Simulation summary

| Compound | Space group | Method | Result |
|---|---|---|---|
| CaEu2AsBr3 | No. 123 | r2SCAN+rVV10 | mean Bader atomic volume of calcium 14.8 Å³; mean Bader atomic volume of europium 20.8 Å³; mean Bader atomic volume of arsenic 41.9 Å³; mean Bader atomic volume of bromine 39.5 Å³ |
| Ni2Al5 | No. 15 | r²SCAN | Ni 3d partial density of states at the Fermi level per eV per Ni atom 0.24; Al 3p partial density of states at the Fermi level per eV per Al atom 0.19 |
| KNa3Zn2Ge2 | Pm | r²SCAN | interband transition threshold 0.47 eV; solar-weighted absorptance of an optically thick sample 58 %; luminous transmittance T_lum for a 10 nm thin film 21 %; spectral extent of optical hyperbolicity 0.00 eV; mean interband ε″ (800–2500 nm) 2.8 |
| Au2SiS3 | Cmc21 | r2SCAN+rVV10 | density of states effective mass of holes 0.70 m₀; effective density of states in the valence band at 300 K 1.5e+19 cm^-3; energy separation ΔE to the next valence band 0.67 eV |
| LaScNi2Sn2 | No. 164 | r²SCAN | V/N 20.9 Å3/atom |
| Mn2Cr13S20 | P-1 | r²SCAN | magnetic moment 0.00 Bohr magnetons per atom |
| CaAu2GaGe | No. 129 | r²SCAN | G 23.7 GPa; Young's modulus E 65.1 GPa; Poisson's ratio 0.38; D_calc 9.45 g/cm^3; bulk modulus B 86.0 GPa; A_U 0.37 |
| Sr3Pd8Pt | No. 166 | r²SCAN | spectral extent of optical hyperbolicity 0.00 eV; mean interband ε″ (800–2500 nm) 39 |
| C20H32O2Si4 | No. 2 | r2SCAN+rVV10 | number of 1s electrons per hydrogen atom in filled states 0.7; occupied H 1s band center relative to the valence band maximum -4.92 eV; number of 3p electrons per silicon atom in filled states 1.5; occupied Si 3p band center relative to the valence band maximum -3.80 eV; number of 2p electrons per carbon atom in filled states 3.2; occupied C 2p band center relative to the valence band maximum -3.40 eV |
| FrLaMnSe3 | Cmcm | r2SCAN+rVV10 | magnitude of the spin contribution to the manganese magnetic moment in the presence of SOC 4.18 μB |
| NaAu(CN3S2)2·3H2O | P-1 | r2SCAN+rVV10 shifted to the HSE06 gap | static index of refraction (electronic only) 1.99; electronic contribution to the dielectric constant 3.97; n(589 nm) 2.09; long-wavelength birefringence 0.338; birefringence at a wavelength of 589 nm 0.407; Abbe no. 12 |
| Rb2Cu2ZrTe4 | No. 21 | r2SCAN+rVV10 | G 16.4 GPa; Young's modulus E 41.2 GPa; Poisson's ratio 0.25; D_calc 5.32 g/cm^3; bulk modulus B 27.2 GPa; A_U 0.22 |
| RbCuCrTe2S | P21/m | r2SCAN+rVV10 | number of 4p electrons per rubidium atom in filled states 6.0; occupied Rb 4p band center relative to the Fermi level -11.45 eV; number of 3d electrons per copper atom in filled states 9.8; occupied Cu 3d band center relative to the Fermi level -2.54 eV; number of 3d electrons per chromium atom in filled states 4.8; occupied Cr 3d band center relative to the Fermi level -2.11 eV |
| LuAc2SbO7 | No. 74 | r2SCAN shifted to the HSE06 gap | static index of refraction (electronic only) 1.94; electronic contribution to the dielectric constant 3.77; n(589 nm) 1.97; long-wavelength birefringence 0.002; birefringence at a wavelength of 589 nm 0.002; Abbe no. 44 |
| NHS2O4F2 | No. 4 | HSE | theoretical bandgap energy 8.19 eV |
| CaScAu2 | No. 123 | r²SCAN | mean Bader atomic volume of calcium 14.0 Å³; mean Bader atomic volume of scandium 10.9 Å³; mean Bader atomic volume of gold 30.3 Å³ |